First-principles data

With r²SCAN+rVV10, we obtain for a surface O atom (bonded to 3 La, and to Si of the adsorbate; 0.1 Å below the adsorbate-free surface's top heavy atom) beside reacted SiH2I2 (split into H2ISi (on O) and I (on La)) on hydroxylated hexagonal La2O3(0001), with 10.0 OH per nm² (coverage 0.83 per nm²) (remark: one of several forms of this termination; the surface is metastable, as it has a lower form; other products may be lower) a minimum bond distance r_min(O–La) of 2.58 angstrom, a longest O–La bond of 2.93 angstrom and an O–Si(ads) bond length of 1.60 angstrom.